Calculated properties

r²SCAN predicts that LaP₂Pd₅ (Immm, #71) has a C_abs/V of a small sphere in water (400–700 nm) of 19 μm²/μm³ and a C_abs/V of a small sphere in water (700–1350 nm) of 7.2 μm²/μm³.
r²SCAN predicts that F₆K₂LaNa (P2₁/c, #14) has a mean net atomic charge of K from Bader analysis of 0.89 e, a mean net atomic charge of Na from Bader analysis of 0.91 e, a mean net atomic charge of La from Bader analysis of 2.30 e and a mean net atomic charge of F from Bader analysis of -0.83 e.